compound, space group, case, method, work function Φ [eV]
SrAg2Zn(11-20) slab, No. 166, slab thickness = 6.8 Å, BEEF-vdW, 3.68